Simulation summary

Q: What does r2SCAN give for a Ga atom (bonded to 4 O; 3.19 Å from the defect) at an O vacancy holding two H (charge +2; as one H on metal and a hydroxyl; the missing O was bonded to 3 Ga; nearest metals Ga at 1.8 Å, Ga at 2.0 Å, Ga at 2.2 Å, Ga at 3.1 Å and Zn at 3.6 Å) in amorphous Ga-Zn oxide (Ga:Zn = 5:1) (remark: not checked against measurements; a learned potential made the glass; without the cell's charged background, about 0.2 eV higher per unit of positive charge; with the core hole its sign may differ)?
A: The Ga 1s XPS binding energy shift (initial-state approximation) referenced to the mean of all Ga sites in the defect-free film is -0.31 eV and the initial-state Ga 1s core-level shift (CLS) from the same atom's binding energy in the pristine structure is 0.09 eV.

Task: estimate the r2SCAN result for a Ga atom (bonded to 4 O; to 5 O without the defect; 2.39 Å from the defect) at an O vacancy holding two H (charge +2; as one H on metal and a hydroxyl; the missing O was bonded to 3 Ga and 1 Zn; nearest metals Ga at 1.8 Å, Ga at 2.0 Å, Ga at 2.4 Å, Zn at 2.7 Å and Ga at 3.5 Å) in amorphous indium gallium zinc oxide with an atomic ratio of In:Ga:Zn = 1:4:1 (remark: not checked against measurements; a learned potential made the glass; without the cell's charged background, about 0.2 eV higher per unit of positive charge; with the core hole its sign may differ).
Answer: Ga 1s XPS binding energy shift (initial-state approximation) referenced to the mean of all Ga sites in the defect-free film 0.40 eV and initial-state Ga 1s core-level shift (CLS) from the same atom's binding energy in the pristine structure 0.43 eV

Q: What does r2SCAN give for a Ga atom (bonded to 4 O; 2.71 Å from the defect) at an O vacancy holding one H (charge +1; as H on metal; the missing O was bonded to 2 Ga and 1 Zn; nearest metals Ga at 1.8 Å, Zn at 2.1 Å, Ga at 2.7 Å, Ga at 3.6 Å and Ga at 3.6 Å) in amorphous gallium zinc oxide with an atomic Ga:Zn ratio of 2:1 (remark: not checked against measurements; a learned potential made the glass; without the cell's charged background, about 0.2 eV higher per unit of positive charge; with the core hole its sign may differ)?
A: The Ga 1s XPS binding energy shift (initial-state approximation) referenced to the mean of all Ga sites in the defect-free film is 0.13 eV and the initial-state Ga 1s core-level shift (CLS) from the same atom's binding energy in the pristine structure is 0.20 eV.

Q: What does r2SCAN give for a Ga atom (bonded to 4 O; to 5 O without the defect; 3.01 Å from the defect) at interstitial H (charge -1; as H on metal; nearest metals Ga at 1.9 Å, In at 1.9 Å, Ga at 3.0 Å, Ga at 3.2 Å and Ga at 3.3 Å) in amorphous indium gallium zinc oxide with an atomic ratio of In:Ga:Zn = 2:3:1 (remark: not checked against measurements; a learned potential made the glass; usually not the lowest form at this charge; without the cell's charged background, about 0.2 eV higher per unit of positive charge; with the core hole its sign may differ)?
A: The Ga 1s XPS binding energy shift (initial-state approximation) referenced to the mean of all Ga sites in the defect-free film is 0.26 eV and the initial-state Ga 1s core-level shift (CLS) from the same atom's binding energy in the pristine structure is -0.03 eV.

Q: What does r2SCAN give for a Ga atom (bonded to 4 O; 3.31 Å from the defect) at interstitial H (charge -1; as H on metal; nearest metals In at 1.8 Å, In at 1.9 Å, Ga at 2.6 Å, Ga at 3.0 Å and Ga at 3.1 Å) in amorphous indium gallium oxide with an atomic In:Ga ratio of 1:2 (remark: not checked against measurements; a learned potential made the glass; usually not the lowest form at this charge; includes a lasting rearrangement of the glass; without the cell's charged background, about 0.2 eV higher per unit of positive charge; with the core hole its sign may differ)?
A: The Ga 1s XPS binding energy shift (initial-state approximation) referenced to the mean of all Ga sites in the defect-free film is 0.29 eV and the initial-state Ga 1s core-level shift (CLS) from the same atom's binding energy in the pristine structure is -0.24 eV.

Task: estimate the r2SCAN result for a Ga atom (bonded to 4 O; 2.80 Å from the defect) at interstitial H (charge -1; as a hydroxyl; nearest metals In at 2.6 Å, In at 2.6 Å, Ga at 2.8 Å, Ga at 2.9 Å and In at 2.9 Å) in amorphous indium gallium oxide with an atomic In:Ga ratio of 2:1 (remark: not checked against measurements; a learned potential made the glass; it may ionize in a larger cell; metals trap two of the electrons, and in HSE06 such forms are almost never as stable as charge +1; includes a lasting rearrangement of the glass; without the cell's charged background, about 0.2 eV higher per unit of positive charge; with the core hole its sign may differ).
Answer: Ga 1s XPS binding energy shift (initial-state approximation) referenced to the mean of all Ga sites in the defect-free film 0.00 eV and initial-state Ga 1s core-level shift (CLS) from the same atom's binding energy in the pristine structure 0.11 eV